When Sc2LaSbO6 in R32, no. 155 is calculated with DFT (PBE), the CBM effective mass is 0.50 m_0.